First-principles data

| Crystal | Space group | Method | Result |
|---|---|---|---|
| orthorhombic Fr$_{2}$Sb$_{3}$ | Fmmm | r²SCAN+rVV10 | effective electron mass in the b direction 1.8 mₑ; electron effective mass along [100] 2.0 mₑ; m$_{e}$*[001] 2.2 mₑ |
| triclinic LaCuW$_{2}$O$_{8}$ | P$\bar{1}$ | r2SCAN | conduction-band effective mass 4.10 mₑ |
| monoclinic Pr$_{8}$C$_{8}$Cl$_{5}$ | P2$_{1}$/c | r2SCAN | 5d orbital population per Pr atom (occupied states) 1.9; centroid of the occupied Pr 5d PDOS (E$_{F}$ = 0) -3.39 eV; 2p orbital population per C atom (occupied states) 3.0; centroid of the occupied C 2p PDOS (E$_{F}$ = 0) -4.51 eV; 3p orbital population per Cl atom (occupied states) 5.4; centroid of the occupied Cl 3p PDOS (E$_{F}$ = 0) -6.07 eV |
| hexagonal SrAgGe | P$\bar{6}$m2 | r2SCAN | C11 115 GPa; C12 34.4 GPa; C13 38.7 GPa; C33 38.6 GPa; C44 29.5 GPa |
| monoclinic La$_{2}$MnFe$_{2}$ | C2/m | r2SCAN | maximum spin moment within an atomic sphere 3.69 μB |
| trigonal Rb$_{2}$PbF$_{6}$ | P$\bar{3}$m1 | r2SCAN | conduction-band effective mass parallel to the ab plane 0.97 mₑ; m$_{e}$*[001] 1.2 mₑ |
| orthorhombic Ru$_{6}$Ga$_{5}$Sb | Immm | r2SCAN | ω$_{p}$ 5.97 eV; root mean square (RMS) electron velocity on the Fermi surface 5.10 ×10⁵ m/s; bulk resistivity × electron mean free path 8.79 ×10⁻¹⁶ Ω m²; min. plasma freq. 5.68 eV; max. plasma freq. 6.21 eV; resistivity × MFP along the best axis 8.44 ×10⁻¹⁶ Ω m² |
| triclinic C$_{8}$H$_{8}$N$_{8}$S$_{2}$Zn | P$\bar{1}$ | r²SCAN+rVV10 | conduction-band effective mass 6.00 mₑ |